InTe, sheet / DFT-PBEsol / average in-plane Young's modulus of the sheet 42.15 N/m
CsRbPb₂Cl₆ (space group P4/mmm) / DFT-PBEsol / ρ_calc 3.965 g/cm³ / avg. NN distance rNN 3.034 angstrom / lattice parameter a 5.615 angstrom / c 11.23 angstrom / mean Cl-site bond distance (CN = 2) 2.808 angstrom
In2AlP3 (space group I-4m2) / GFN1-xTB (tight binding) / cell volume per atom 25 A^3/atom
NaBiS2 (space group I41/amd), -2% biaxial strain in the (001) plane / PET-MAD-S 1.6 (machine-learned potential) / cell volume per atom 23 A^3/atom